Calculated properties

According to r2SCAN+rVV10, Si3N4(10-10) [P31c] on top of CaF2(110) [Fm-3m] has a work per unit area to separate the interface into two free surfaces of 1.81 J m-2, a smallest cross-interface atomic separation of 1.62 Å and an interfacial dipole energy of 1.44 eV. According to r2SCAN+rVV10, the Zn(0001)/Ca-terminated CaZrO3(010) (orthorhombic perovskite type) interface has a vertical distance across the interface of 2.54 Å.